Calculated properties

HSE06 predicts that Si(SO4)2 (Pnnm) has a magnetic moment of 0.00 Bohr magnetons per atom.

PBEsol gives YPtPb (F-43m) a magnetic moment of 0.00 Bohr magnetons per atom.

r²SCAN predicts that SrNdGaO4 (Pna21) (remark: 4f moments left out) has a magnetic moment of 0.00 Bohr magnetons per atom.

r²SCAN predicts that SrLa2Al2TiO9 (P3c1) has a magnetic moment of 0.00 Bohr magnetons per atom.

r²SCAN predicts that CaCo3As8O16 (P2/m) has a magnetic moment of 0.11 Bohr magnetons per atom.

r²SCAN predicts that cobalt digermanide (I4/mcm) (remark: the magnetic order is undecided) has a magnetic moment of 0.00 Bohr magnetons per atom.

r²SCAN gives La3Ge5 (R32) a magnetic moment of 0.00 Bohr magnetons per atom.

r²SCAN predicts that LiCu3Zr2O6 (C2/m) has a magnetic moment of 0.00 Bohr magnetons per atom.